DFT results

Q: What does HSE06 hybrid DFT give for H_i near the SiO2/Si0.5Ge0.5(001) interface, Si0.5Ge0.5 strained to Si (amorphous SiO2 layer, 1.8 Å away from interface 1, bonded to 1 silicon atom(s) when the charge is +1 and 1 when it is -1) (remark: one site in one model; one charge is only metastable; this method missed its lab check)?
A: The relaxation energy after the vertical transition from charge +1 to 0 is 0.33 eV and the total mass-weighted displacement, +1/0 is 4.3 amu^½ Å.